DFT results

At the PET-OMat-S (machine-learned potential) level, As1 Fe2 Sb1 [Amm2] shows a shear modulus (VRH average) of 52.34 GPa and an isotropic Young's modulus in the Voigt–Reuss–Hill (VRH) scheme of 134.1 GPa.
According to SevenNet-0+D3(BJ) (machine-learned potential), Ge1 Mg2 O6 Si1 [R3] has a shear modulus (VRH average) of 99.87 GPa, an isotropic Young's modulus in the Voigt–Reuss–Hill (VRH) scheme of 252.7 GPa, an elastic stiffness coefficient c11 of 368.6 GPa, an elastic stiffness coefficient c12 of 140.8 GPa, an elastic stiffness coefficient c13 of 79.71 GPa and an elastic stiffness coefficient c33 of 298.1 GPa.
At the MACE-MPA-0+D3(BJ) (machine-learned potential) level, ScIn2AlN4 [P-42m] shows a shear modulus (VRH average) of 49.48 GPa, an isotropic Young's modulus in the Voigt–Reuss–Hill (VRH) scheme of 132.2 GPa, an elastic stiffness coefficient c11 of 183.8 GPa, an elastic stiffness coefficient c12 of 115.6 GPa, an elastic stiffness coefficient c13 of 113.5 GPa and an elastic stiffness coefficient c33 of 159.1 GPa.
At the GGA-PBE level, Co1 Hf1 O3 [R-3] shows a shear modulus (VRH average) of 46.50 GPa, an isotropic Young's modulus in the Voigt–Reuss–Hill (VRH) scheme of 127.0 GPa, an elastic stiffness coefficient c11 of 263.2 GPa, an elastic stiffness coefficient c12 of 162.0 GPa, an elastic stiffness coefficient c13 of 97.00 GPa and an elastic stiffness coefficient c33 of 210.9 GPa.
At the PET-OMAD-S (machine-learned potential) level, Mg1 O6 Sn2 Zn1 [R3] shows a shear modulus (VRH average) of 62.99 GPa, an isotropic Young's modulus in the Voigt–Reuss–Hill (VRH) scheme of 166.0 GPa, an elastic stiffness coefficient c11 of 282.6 GPa, an elastic stiffness coefficient c12 of 130.8 GPa, an elastic stiffness coefficient c13 of 89.96 GPa and an elastic stiffness coefficient c33 of 208.7 GPa.
At the PET-OMAD-S (machine-learned potential) level, In3 Rb1 Se2 [P6/mmm] shows a shear modulus (VRH average) of 4.99 GPa, an isotropic Young's modulus in the Voigt–Reuss–Hill (VRH) scheme of 14.16 GPa and a ν_H of 0.418.
According to SevenNet-l3i5 (machine-learned potential), Cr1 Hf1 N3 Zr1 [Imm2] has a shear modulus (VRH average) of 96.49 GPa, an isotropic Young's modulus in the Voigt–Reuss–Hill (VRH) scheme of 252.3 GPa, a ν_H of 0.307, a longitudinal wave velocity of the polycrystalline aggregate of 6.173 km/s, a polycrystalline transverse sound velocity of 3.255 km/s and a Debye temperature from elastic constants of 486.4 K.
According to PET-MAD-S 1.6 (machine-learned potential), Al2 As1 Sb1 [P4/mmm] has a shear modulus (VRH average) of 34.21 GPa, an isotropic Young's modulus in the Voigt–Reuss–Hill (VRH) scheme of 88.97 GPa, an elastic stiffness coefficient c11 of 118.7 GPa, an elastic stiffness coefficient c12 of 67.93 GPa, an elastic stiffness coefficient c13 of 36.07 GPa and an elastic stiffness coefficient c33 of 150.3 GPa.